[PBEsol + Landauer transport] bcc Mo Σ3 (112)[11̄0] coherent twin boundary with Ta at the boundary, substitutional at Mo site, 1.37 solute atoms/nm² (remark: the same calculation in r2SCAN missed its lab check on pure metals' clean boundaries; the solute hardly binds there; the solute's site lies off the boundary plane; may not be converged): specific resistance added to the clean boundary's = 0.029 fΩ m², specific resistance = 0.677 fΩ m², mean electron reflection probability = 45.7 %, Landauer conductance per area = 0.6743 ×10¹⁵ S/m²